Calculated properties

[DFT-PBEsol] BaMg2LaFe (P4/mmm, no. 123), +1% biaxial strain parallel to (001): volume = 27.8 Å³/atom